DFT results

## tetragonal FeMnCdPb [P4mm, no. 99], at a pressure of 3 GPa
LDA results
calculated band gap: 0.00 eV

## RbCdF₃ [Pm3̄m, no. 221], keeping the CsCdF₃ lattice
HSE06 results
calculated band gap: 5.10 eV